Calculated properties

[optB88-vdW//rev-vdW-DF2] surface reaction HCOOH_ads → CHOH_ads + O_ads on Ru(0001) with 5.9 × 10¹⁴ cm⁻² of preadsorbed CH₃, lateral cell area: 1.02 nm² (remark: not checked against measurements; an adsorbed state may be short-lived): reaction energy E_rxn, non-interacting separate adsorbates = -0.14 eV
[r2SCAN+rVV10 with HSE06 band edges] Mg3CdTe4 in P-43m, Bi on Cd's site, an ordered alloy: zero-phonon transition energy for hole capture by the q = 0 defect = 1.84 eV, Franck–Condon relaxation energy on hole trapping by the 0 charge state = 0.78 eV, avg. phonon energy (h⁺ capture at q = 0) = 13 meV, lower bound on the Huang–Rhys factor S for hole capture in charge state 0 = 59.8, ΔEb (classical, nonradiative hole capture, q = 0) = 0.37 eV, 300 K emission peak width (FWHM) for capture of a VBM hole by the 0 charge state = 0.48 eV